Simulation summary

crystal  space group  system  theory  frequency at 50% cumulative lattice thermal conductivity [cm-1]  frequency at 90% cumulative lattice thermal conductivity [cm-1]
α-Ga₂O₃  -  temp. 600 K  r2SCAN  95  265
N₂SeSr₄  Cmcm  temp. 300 K  r2SCAN  58  220
CdZnSe2  P-4m2  at 300 K  r²SCAN+rVV10  33  83
MgCd4O5  I-4  at 300 K  r2SCAN  39  73
Nb₂Ru₃Sn₂  R3m  temp. 600 K  r2SCAN  71  173
AgClO₄Pb₄  P4/n  temp. 300 K  r²SCAN+rVV10  21  57
Gd₂O₅Si  C2/c  temp. 300 K  r2SCAN  45  141
α-As₂Te₃  -  temp. 300 K  r²SCAN+rVV10  32  106
N₅NbSr₂W  Cmc2₁  temp. 300 K  r2SCAN  63  170
Mg2MnNbO6  P1  at 300 K  r²SCAN+U  80  206
β-Ge₃N₄  P6₃/m  temp. 600 K  r2SCAN  134  289
Ba2AlGeP  P21/m  at 600 K  r²SCAN+rVV10  35  104
ZrWO4  I41/amd  at 300 K  r²SCAN+U  100  389
palmierite-type Ba₃O₈P₂  -  temp. 600 K  r2SCAN  47  218
K2CuTaSe4  Fddd  at 300 K  r²SCAN+rVV10  30  72
MnO₅Zn₄  P3m1  temp. 300 K  r²SCAN+U  78  159
NdBO3  P-1  at 300 K  r2SCAN  61  166
AlCaN₃Si  P2₁  temp. 600 K  r2SCAN  84  363
ZnRuTeO6  P42nm  at 600 K  r2SCAN  81  208
SeO2  P42/mbc  at 300 K  r²SCAN+rVV10  54  532
Cu₃In₃O₈  P2₁/c  temp. 300 K  r2SCAN  55  138
NbBO4  I41/amd  at 300 K  r2SCAN  117  280
FeNb₂PtSn₂  I4̄2d  temp. 600 K  r2SCAN  56  163
BaCa4Se5  C2/m  at 600 K  r²SCAN+rVV10  51  117
Cu2Ge3O8  C2/m  at 600 K  r2SCAN  76  229
BaCaCoN2  C2/m  at 300 K  r2SCAN  46  108
β-GaSe  P6₃/mmc  temp. 300 K  r²SCAN+rVV10  51  102
BaSr2CaSb2O  I4mm  at 300 K  r²SCAN+rVV10  42  130
As₃Ge₂Si  C2/m  temp. 300 K  r²SCAN+rVV10  52  111
AgCr(PO4)2  P-1  at 300 K  r²SCAN+U  71  265
Ca2AlSbO6  P21/c  at 600 K  r2SCAN  89  379
Ag₄Ni₃O₁₀Sb₂  C2/m  temp. 600 K  r²SCAN+U  48  198